First-principles data

HfFeIrZn (F-43m)
functional: MACE-MPA-0 (machine-learned potential)
minimum optical phonon frequency ω_min at the Γ point (imaginary modes negative): 143.2 1/cm

Sr2LaBiO6 (R-3), on the lattice of Ca2LaBiO6
functional: HSE06
minimum optical phonon frequency ω_min at the Γ point (imaginary modes negative): 61.13 1/cm

Cd5Al3 (P4/mmm)
functional: PET-OMat-S (machine-learned potential)
minimum optical phonon frequency ω_min at the Γ point (imaginary modes negative): 29.48 1/cm

NiAl (nickel monoaluminide) (Pmmn)
functional: PET-MAD-S 1.6 (machine-learned potential)
minimum optical phonon frequency ω_min at the Γ point (imaginary modes negative): 152.4 1/cm

ScAl2N3 (I-4m2), -0.75% uniaxial strain along [100]
functional: GGA-PBEsol
minimum optical phonon frequency ω_min at the Γ point (imaginary modes negative): 203.0 1/cm
average κ_L at 300 K: 90.69 W m-1 K-1
κ_lat ⊥ c at 300 K: 112.7 W m-1 K-1
lattice thermal conductivity (κ_xx + κ_yy + κ_zz)/3 at 300 K with one isotope per element: 90.76 W m-1 K-1

ordered LiAl0.5Ga0.5I4 (C2), +1.5% uniaxial strain along [001], other dimensions held
functional: r²SCAN
minimum optical phonon frequency ω_min at the Γ point (imaginary modes negative): 23.53 1/cm
ε_∞ (isotropic average): 3.292
zero-frequency electronic refractive index (directional average): 1.815

BeTe (beryllium telluride) (P4_2/mnm)
functional: GGA-PBEsol
minimum optical phonon frequency ω_min at the Γ point (imaginary modes negative): 21.41 1/cm
ε_∞ (isotropic average): 7.141
zero-frequency electronic refractive index (directional average): 2.672
linear birefringence (e-ray index minus o-ray index): -0.052
observed: BeTe (F-43m): refractive index = 2.65 (at 589 nm); BeTe (zinc blende, F-43m): electronic permittivity = 7 (298 K, infrared reflection)

Cu2Au2Ag (C2/c), +1.5% biaxial strain in the (001) plane
functional: PET-OMat-S (machine-learned potential)
minimum optical phonon frequency ω_min at the Γ point (imaginary modes negative): 34.08 1/cm

AuPS2 (Cm)
functional: rVV10
minimum optical phonon frequency ω_min at the Γ point (imaginary modes negative): 84.18 1/cm

Y3InS6 (R3)
functional: GGA-PBEsol
minimum optical phonon frequency ω_min at the Γ point (imaginary modes negative): 76.55 1/cm
ε_∞ (isotropic average): 7.085
zero-frequency electronic refractive index (directional average): 2.662
linear birefringence (e-ray index minus o-ray index): -0.023

ordered In0.5Ga0.25Al0.25Se (C2)
functional: LDA
minimum optical phonon frequency ω_min at the Γ point (imaginary modes negative): 29.70 1/cm

4H-Ag (P63/mmc), +2.4% uniaxial strain along [11-20], other dimensions held
functional: GGA-PBEsol
minimum optical phonon frequency ω_min at the Γ point (imaginary modes negative): 50.82 1/cm